r²SCAN run on MnNbHf2 (space group #123) finished: C_abs/V of a small sphere in water (400–700 nm) = 19 μm²/μm³, C_abs/V of a small sphere in water (700–1350 nm) = 4.5 μm²/μm³